| Compound | Symmetry | System | Functional | Remark | Net p spin on the atom (in its PAW sphere) [electrons] |
|---|---|---|---|---|---|
| hafnon (HfSiO4) | - | B–P complex (B_Si–P_Si), charge -1, spin 1/2, about C1 symmetry, nucleus: O with 1 P at 1.60 Å and 2 Hf at 2.21 to 2.28 Å, 1.6 Å from the atom with the most spin | HSE06 | this charge is never the stable one | 0.014 |
| monoclinic ZrO2 | P21/c | Ge on Zr's site next to N on O's site, charge 0, spin 1/2, on the O site with 3 Zr at a mean 2.09 Å, about C1 symmetry, nucleus: O with 3 Zr at 2.05 to 2.17 Å, 2.81 Å from the atom with the most spin | HSE06 | this charge is never the stable one | 0.025 |